DFT results

According to r²SCAN, a neutral Mg vacancy in MgZr2Mo [P4/mmm] (32-atom cell) has a near-Fermi-level density of states (DOS, window half-width ≈ 0.4 eV) of 0.887 states/eV per atom. At the EAM (force field) level, Fe3PdNi6 [P2_1/m, No. 11] shows a lowest ω_opt(Γ) (< 0 if imaginary) of 78.08 cm^-1. At the r²SCAN+D3(BJ)-ATM level, a neutral Y vacancy (site 2 of 3) in Y5HfN6 [C2/m] (36-atom cell) shows a near-Fermi-level density of states (DOS, window half-width ≈ 0.4 eV) of 0.028 states/eV per atom. At the GGA-PBEsol level, Ag5Cu (010) [Cm, No. 8] (film 5.6 angstroms in thickness) shows an E_surf of 1.2 J m-2. At the GGA-PBEsol level, Ga3N2P (010) [Cmc2_1, No. 36] (film 8.8 angstroms in thickness) shows an EA of 3.9 eV. According to HSE, Mg2CdHgZn4Te8 [Amm2, No. 38] has a formation energy of -0.7 eV per atom. According to r²SCAN, Zn2WO4 (001) [C2/c, No. 15] (film 8.7 angstroms in thickness) (remark: doubtful: the cells may differ in a second way, such as a distortion that only some of them made, so their differences needn't come from the stated change) has a calculated bandgap of 1.8 eV. According to PBEsol+DMFT, the Co(Fe) defect (next to 8 Fe) in D03 Fe3Ga (1 in every 24 substituted) has a largest screened d-shell local moment in the paramagnetic phase of 2.351 Bohr magnetons and an instantaneous d-shell moment (maximum over sites) of 2.628 Bohr magnetons. At the DFT-LDA level, the (010) surface of GeSiN2O [Cc] (5.6 Å film) shows an EA of 4.5 eV. According to HISS, CsNaTe (100) [P4/nmm, No. 129] (film 5.2 angstroms in thickness) has an ionisation energy of 3.5 eV. According to DFT-LDA, a two-dimensional structure of WMoS4 [Pc, No. 7] (2-layer slab) (remark: doubtful) has an average electron effective mass of 0.46 mₑ. At the GGA-PBEsol level, Ni substituting for Cu (site 2 of 3) in ScCu2InO4 [C2/m] (1 in 8) shows a M_tot per cell of 1 Bohr magnetons and a maximum local spin moment of 0.836 Bohr magnetons. At the r²SCAN+D3(BJ) level, RuPt4Pd [P4/mmm, No. 123] shows a formation energy of 0.0 eV per atom. At the HSE level, the (010) surface of Th2Al2C3 [Pnnm] (5.8 Å film) (remark: doubtful: it includes the strain energy of another functional's geometry) shows an E_surf of 1.8 J m-2. According to SCAN, In8P7N [P3m1, No. 156] (remark: doubtful: it includes the strain energy of another functional's geometry) has a formation energy of -0.2 eV per atom. At the AM05 level, Y3Ir2RhZn3 [P-62m] shows a near-Fermi-level density of states (DOS, window half-width ≈ 0.4 eV) of 0.499 states/eV per atom. At the GGA-PBEsol level, the Pb(Sb) defect (next to 2 Se and 4 Te) in Ge2Sb2SeTe4 [Cm, No. 8] (1 in every 8 substituted) (remark: doubtful) shows a substitution energy of -0.3 eV. At the rMS-RPBEl level, a neutral As vacancy in Sc3CAs [Cmcm] (30-atom cell) shows a near-Fermi-level density of states (DOS, window half-width ≈ 0.4 eV) of 0.758 states/eV per atom. At the r²SCAN level, Cd substituting for In (site 3 of 3) in In3N2P [Cmc21] (1 in 12) shows a substitution energy of 1.2 eV. According to DFT-LDA, the B(Ga) defect in cubic gallium phosphide (1 in every 27 substituted) (remark: doubtful: it includes the strain energy of another functional's geometry) has a substitution energy of 1.2 eV. According to PET-MAD-S 1.6 (machine-learned potential), Pb3Sn2Se4Te [R3m, No. 160] (remark: without LO-TO splitting) has a highest phonon wavenumber at q = 0 (without LO–TO splitting) of 163 cm^-1. At the HSE level, the neutral Ru(Ir) defect in SrRuIrGa2 [I-4m2, No. 119] (25-site supercell) shows a near-Fermi-level density of states (DOS, window half-width ≈ 0.4 eV) of 0.618 states/eV per atom. At the r²SCAN level, RhCoPd2As2 [P-4m2] shows a cell length a of 3.780 Å and a length of lattice vector c of 6.158 Å. At the r²SCAN+D3(BJ)-ATM+SOC level, the Ge(Al) defect (next to 6 Al, 2 Pt and 6 Ru) in Ru3PtAl4 [Pmmm, No. 47] (1 in every 16 substituted) (remark: doubtful: it includes the strain energy of another functional's geometry) shows a substitution energy of 0.8 eV.